First-principles data

Formula	Functional	Remark	Harmonic heat capacity (500 K) [J/(g K)]	Harmonic heat capacity (600 K) [J/(g K)]
Ni₆₄Si₃₆ amorphous alloy	r2SCAN	a learned potential made the glass; some cells are partly ordered	0.500	0.507